Compound	Symmetry	System	Method	Remark	Isotropic ¹⁷⁷Hf hyperfine coupling a [MHz]	Axial ¹⁷⁷Hf hyperfine coupling b (A∥ = a + 2b) [MHz]
HfO2	Pca21	F on O's site next to Sc on Hf's site, charge +1, spin 1/2, on the O site with 3 Hf at a mean 2.10 Å, about C1 symmetry, nucleus: Hf with 7 O at 2.09 to 2.21 Å, 2.14 Å from the atom with the most spin	r²SCAN on HSE06 geometries	a lower, rearranged state exists; the electron may be partly the host's own; the isotropic part lacks core polarization	-19.6	-0.73